{"formula": "low-density amorphous structure of InGaZnO4 at 5.24 grams per cubic centimetre", "case": "Ga atom (bonded to 4 O at 1.80 to 1.90 Å) (the higher in coupling of 2 such), defect-free, quenched sample 5", "xc": "HSE06 on r2SCAN geometries", "remark": "such values missed their lab check; a learned potential made the glass; the sign means little, as η is near 1", "quadrupole coupling C_Q of ⁷¹Ga [MHz]": 12.7}